Computed values

compound, space group, measured, functional, compression modulus [GPa]
BaIn2F8, C2/m, -, DFT (r2SCAN), 106
MnGa2O2F4, P42/mnm, -, DFT (r2SCAN), 145
hexagonal Ta₂Be₃Zn, P6₃/mmc, -, r2SCAN+rVV10, 175
tetragonal Ni₅Cu₂Sb, I4/mmm, -, r2SCAN+rVV10, 200
orthorhombic Rb₂Se₅, P2₁2₁2₁, -, r2SCAN+rVV10, 16
tetragonal ordered Sn₀.₅Ge₀.₅O₂, I4₁md, -, DFT (r2SCAN), 218
orthorhombic W₂AlB₂, Cmmm, -, DFT (r2SCAN), 274
zinc-blende Ge₀.₅Si₀.₅, F4̄3m, -, DFT (r2SCAN), 84
Y2GeO5, C2/c, -, DFT (r2SCAN), 84
CoSb2-type iridium pernitride, -, bulk modulus 428 GPa, DFT (r2SCAN), 367
Y3ScO6, R-3, -, DFT (r2SCAN), 156
tetragonal Mg₄VO₅, I4/m, -, DFT (r2SCAN), 172
cubic ordered Mg₀.₇₅Hg₀.₂₅Te, P4̄3m, -, DFT (r2SCAN), 38
orthorhombic Sc₂CdN, Cmcm, -, DFT (r2SCAN), 103
monoclinic La₄Pd₅Cu₂, P2/m, -, DFT (r2SCAN), 83
hexagonal Er₅Si₃, P6₃/mcm, -, DFT (r2SCAN), 81
tetragonal Ta₂Be, I4/mcm, -, DFT (r2SCAN), 197
monoclinic Cu₂CdSiSeS₃, Cm, -, DFT (r2SCAN), 78
La2TmSi2, P4/mbm, -, r2SCAN+rVV10, 71
tetragonal Sc₄MgIn₃, I4/mmm, -, r2SCAN+rVV10, 70
tetragonal TaMn₂Pd₉, I4/mmm, -, DFT (r2SCAN), 173
tetragonal CaCdSe₂, P4̄m2, -, r2SCAN+rVV10, 44
Mg2PdIn, F-43m, -, DFT (r2SCAN), 80
Ti2Ge, P63/mmc, -, r2SCAN+rVV10, 141